Calculated properties

amorphous HfO₂ with 6.7 OH/nm², reaction O-H* + O-HfCl3* → (O)2HfCl2* + HCl (later ligand exchange; following O-H* + HfCl4 → O-HfCl3* + HCl; the grafted Hf is bonded to one O and one OH of the surface), 1.19 nm² cell by ωB97M-V//r2SCAN+rVV10 (remark: not checked against measurements; one patch of a glass that a learned potential made) -> reaction energy to infinitely separated products (best site among those sampled) 0.93 eV
reaction of H₃O⁺(aq) with the Sc₂O₃ model cluster ScCl₂(H₂O)-OSc(OH)₂(H₂O) that hydrolyzes the Sc–O bond, 3 further explicit waters, etchant at 1 mol/L, hydrolysis by PBE0-D3(BJ)/SMD//B3LYP-D4 (remark: this method missed its lab check; includes the metal's uptake of water; the metal may hold too few waters; forms with a further bridge, which can be much lower, were left out) -> G(reactant complex) − G(separated reactants) at 25 °C -115.4 kJ mol⁻¹, ΔG‡ (Sc–O cleavage, 25 °C, vs. separated reactants) -66.0 kJ mol⁻¹, ΔG(separated reactants → product complex) at 25 °C -83.5 kJ mol⁻¹